Calculated properties

At the GGA-PBEsol level, Si$_5$GeN$_8$ in Pm (-0.8% (100) biaxial strain) shows a length of lattice vector a of 7.698 Å, a lattice parameter b of 2.916 Å, a unit-cell edge length c of 7.639 Å, a ρ of 3.615 g/cm3, a mean distance to the closest neighbouring atom of 1.737 Å and a minimum first-shell distance around Ge of 1.792 Å.